Calculations on Pb2Sn2SeTe3 in R-3m with B3LYP yield a calculated direct band gap of 1.010 eV.
Calculations on Nb2TiMo in F-43m with PBEsol yield a volume of 16.4 Å³ per atom.
With LDA, we obtain for ZrPb₂S₅Se in No. 156 (remark: without LO-TO splitting) a highest phonon wavenumber at q = 0 (without LO–TO splitting) of 305 cm^-1.
With LDA, we obtain for TiGaAs in P4/nmm a DOS within ~0.2 eV of EF of 0.637 states/eV per atom.
Calculations on Nb₂InB₂ in No. 65 with HSE06 yield a lowest ω_opt(Γ) (< 0 if imaginary) of 88.85 cm^-1.
Calculations on BeCd₃Te₄ in No. 38 with r2SCAN (remark: without LO-TO splitting) yield a highest phonon wavenumber at q = 0 (without LO–TO splitting) of 393 cm^-1.
With GW (G₀W₀@HSE06), we obtain for barium hexafluorozirconate in No. 67 (+1.5% isotropic strain within the (001) plane) a calculated direct band gap of 11.19 eV.
With r2SCAN+SOC, we obtain for Mg₆GaAl in No. 123 a volume of 20.4 Å³ per atom.
Calculations on SrAgIn₂Ge in No. 107 with SevenNet-l3i5 (machine-learned potential) yield a volume of 25.8 Å³ per atom.
With r2SCAN, we obtain for CuInCl₄ in No. 82 a static dielectric constant ε0 of 5.6.
Calculations on Co₄SnSi₇ in No. 215 with PET-OMAD-S (machine-learned potential) yield a polycrystalline transverse sound velocity of 3.272 km s⁻¹ and a Debye temperature from elastic constants of 460.5 K.
Calculations on CdZnSn in No. 186 with HSE06 yield a DOS within ~0.2 eV of EF of 0.358 states/eV per atom.